Computed values

interstitial O near the interface of amorphous HfO2 on amorphous Al2O3, 1.8 Å into the amorphous HfO2 from interface 1, bonded to 2 Al + 1 O at charge +2, bonded to 4 Al at charge -2
functional: HISS
remark: one site in one model; a metastable level in HSE06; the glass itself may hold the carrier; the defect moves or rebonds away from this site; its depth differs with its charge; the same calculation in HSE06 missed its lab check
Fermi level above the amorphous HfO2 VBM at which charge states +1 and 0 have equal formation energy: 0.84 eV

V_O with added N near the a-HfO2/a-SiO2 interface, depth in a-HfO2 = 2.7 Å, relative to interface 1
functional: DFT-HSE06
remark: one site in one model; this method missed its lab check
Fermi level above the amorphous HfO2 VBM at which charge states +1 and -1 have equal formation energy: 2.24 eV